| Formula | Space group | Method | Formation energy [eV/atom] |
|---|---|---|---|
| Co4AlGe3 | R3 | r2SCAN | -0.2 |